r2SCAN+U shifted to the HSE06 gap run on Fr2NaCeBr6 (francium sodium cerium bromide) (space group Fm-3m, cubic) finished: refractive index extrapolated to infinite wavelength = 1.65, high-frequency dielectric constant = 2.71, refractive index at 589 nm = 1.66, Abbe's number = 52, direct-transition absorption onset at α = 1 × 10⁴ cm⁻¹ = 6.13 eV, computed absorption edge offset above Eg = 1.32 eV
r2SCAN shifted to the HSE06 gap run on Cs3Rb3ZnF8 (cesium rubidium zinc fluoride) (space group R-3m, rhombohedral) finished: refractive index extrapolated to infinite wavelength = 1.45, high-frequency dielectric constant = 2.10, refractive index at 589 nm = 1.46, birefringence in the long-wavelength limit = 0.001, double refraction for 589 nm light = 0.001, Abbe's number = 84
r2SCAN+U shifted to the HSE06 gap run on CaTiV(PO4)3 (space group Cc, monoclinic) finished: refractive index extrapolated to infinite wavelength = 1.78, high-frequency dielectric constant = 3.16, refractive index at 589 nm = 1.84, birefringence in the long-wavelength limit = 0.065, double refraction for 589 nm light = 0.098, direct-transition absorption onset at α = 1 × 10⁴ cm⁻¹ = 2.66 eV
r2SCAN+rVV10 shifted to the HSE06 gap run on Y2Ag3ScTe6 (space group C2/m) finished: refractive index extrapolated to infinite wavelength = 3.18, high-frequency dielectric constant = 10.1, refractive index at 589 nm = 4.05, birefringence in the long-wavelength limit = 0.163, double refraction for 589 nm light = 0.586, direct-transition absorption onset at α = 1 × 10⁴ cm⁻¹ = 1.93 eV